First-principles data

r²SCAN+SOC predicts that the (010) surface of Pd$_{3}$Ge in Pnma, No. 62 (t$_{film}$ = 11.6 Å) (remark: doubtful: it includes the strain energy of another functional's geometry) has a surface energy of 1.6 J/m2.